First-principles data

compound & space group & theory & remark & result \\
\hline
Cu$_{3}$Au (111) on top of Pt$_{2}$Si (101) & - & r2SCAN+rVV10 & - & interface separation energy 2.58 J/m^2; shortest nearest-neighbor distance across the interface 2.47 Å; contact potential difference -0.0989 eV \\
film of amorphous HfO$_{1.22}$N$_{0.52}$ on 4H-SiC & - & DFT (r2SCAN) & a learned potential made the glass & dielectric film density 9.63 g/cm³; insulator ε$_{∞}$ 5.17 \\
Pt$_{2}$B (0001) on top of Ru (10-11) & - & r2SCAN+rVV10 & - & interface separation energy 4.55 J/m^2; shortest nearest-neighbor distance across the interface 2.65 Å; contact potential difference 0.364 eV \\
LiI (111)/Y$_{6}$WO$_{12}$ (10-11) interface, lattice match 2 & - & r2SCAN+rVV10 with HSE06 band edges & - & valence band step from Y$_{6}$WO$_{12}$ to LiI 0.864 eV; conduction band step from Y$_{6}$WO$_{12}$ to LiI 1.41 eV \\
TiAl (001) on top of GaSb (100) & - & r2SCAN+rVV10 & this method failed a lab check: work of separation & interface separation energy 3.15 J/m^2 \\
hexagonal MoS$_{2}$ (0001) on top of RuAs$_{2}$ (001) & - & r2SCAN+rVV10 & - & interface separation energy 0.740 J/m^2; shortest nearest-neighbor distance across the interface 2.39 Å; dipole potential step across the interface 0.237 eV \\
R-3m GaGeTe(0001) on R-3c Al2O3(0001) & - & r2SCAN+rVV10 & - & interface separation energy 0.370 J/m^2; shortest nearest-neighbor distance across the interface 2.96 Å; dipole potential step across the interface -0.311 eV \\
rhombohedral Ga$_{2}$O$_{3}$ (01-12)/TaON (100) interface & - & r2SCAN+rVV10 with HSE06 band edges & - & valence band step from TaON to Ga$_{2}$O$_{3}$ -1.50 eV; conduction band step from TaON to Ga$_{2}$O$_{3}$ 0.0579 eV \\
P6/mmm HfB2(10-11) on Fm-3m CaO(100) & - & r2SCAN+rVV10 & - & shortest nearest-neighbor distance across the interface 2.12 Å; dipole potential step across the interface 2.54 eV \\
Y2Hf2N3 & C2/m & DFT (r2SCAN) & - & total magnetic moment per atom 0.0 Bohr magnetons per atom \\
junction between Al$_{0.9375}$Ga$_{0.0625}$As$_{0.625}$P$_{0.375}$ and Al$_{0.5}$Ga$_{0.5}$As$_{0.375}$P$_{0.625}$ on a (001) GaP substrate & - & HSE06 + spin-orbit coupling & - & conduction band step from Al$_{0.9375}$Ga$_{0.0625}$As$_{0.625}$P$_{0.375}$ to Al$_{0.5}$Ga$_{0.5}$As$_{0.375}$P$_{0.625}$ 0.206 eV; valence band step from Al$_{0.5}$Ga$_{0.5}$As$_{0.375}$P$_{0.625}$ to Al$_{0.9375}$Ga$_{0.0625}$As$_{0.625}$P$_{0.375}$ -0.0682 eV; calculated energy gap of Al$_{0.9375}$Ga$_{0.0625}$As$_{0.625}$P$_{0.375}$ 1.77 eV; calculated energy gap of Al$_{0.5}$Ga$_{0.5}$As$_{0.375}$P$_{0.625}$ 1.91 eV \\
R-3m BaNiF6(11-20) on Pnma GeSe(100) & - & r2SCAN+rVV10 with HSE06 band edges & - & valence band step from GeSe to BaNiF$_{6}$ -3.50 eV; conduction band step from GeSe to BaNiF$_{6}$ -0.855 eV \\